Calculated properties

1. Hf(NH2)Cp2 adsorbed on Hf/N-terminated HfN(100): rev-vdW-DF2 (remark: this method missed its lab check) formation energy (against Hf(s), CH4(g), NH3(g) and H2(g)) 7.33 eV
2. V (Im-3m), in tension along [100], other stresses relaxed: DFT (PBEsol) (remark: past the first instability in r2SCAN) true tensile stress (at 7.5% tensile strain) 12.2 GPa, true tensile stress (at 10% tensile strain) 15.1 GPa, true tensile stress (at 12.5% tensile strain) 17.6 GPa, true tensile stress (at 15% tensile strain) 19.3 GPa, true tensile stress (at 17.5% tensile strain) 19.8 GPa, true tensile stress (at 20% tensile strain) 19.1 GPa